compound & symmetry & case & method & remark & result \\
\hline
TiMoN2 & P-6 & +0.8% biaxial strain in the (0001) plane & DFT-r2SCAN & - & density of states within about 0.4 eV of the Fermi energy 0.284 states/eV per atom; strain-induced change in total energy 2.423 meV/atom; direction-averaged in-plane stress σip (positive for tension) 4.923 GPa \\
trigonal MoNb2S8W & P3m1 & (0001) plane strained biaxially by +2% & GFN1-xTB (tight binding) & doubtful: it relaxed to a cell whose proportions differ from the given one's by over 8% & density of states within about 0.4 eV of the Fermi energy 0.486 states/eV per atom; strain-induced change in total energy 7.592 meV/atom; direction-averaged in-plane stress σip (positive for tension) 3.325 GPa \\
orthorhombic CoPW & Pnma & (001) plane strained biaxially by +1% & DFT-PBE & doubtful: the average over energy may be far from the value at the Fermi level itself, and can even change the other way & density of states within about 0.4 eV of the Fermi energy 0.629 states/eV per atom \\
monoclinic Al6CuNi4Pt & Pm & uniaxial strain ε = +1.5% along [010] & AM05 & - & density of states within about 0.4 eV of the Fermi energy 0.330 states/eV per atom \\
monoclinic CP5Ti6 & P2/m & - & SCAN & doubtful: the average over energy may be far from the value at the Fermi level itself, and can even change the other way & density of states within about 0.4 eV of the Fermi energy 0.538 states/eV per atom \\
Co4GeSi & Pmc21 & no spin & rVV10 & - & density of states within about 0.4 eV of the Fermi energy 1.060 states/eV per atom \\
tetragonal Al2MnNi3 & I4/mmm & I4/mmm atomic arrangement with 67% mixed pairs & DFT-PBEsol & - & density of states within about 0.4 eV of the Fermi energy 0.598 states/eV per atom; spin polarization P close to the Fermi level -22.41 %; largest local spin magnetic moment μ_spin 3.256 μ_B; ΔE vs. P4/mmm order -34.72 meV/atom \\
NbAs2 & Pa-3 & - & DFT-PBEsol & - & density of states within about 0.4 eV of the Fermi energy 1.209 states/eV per atom \\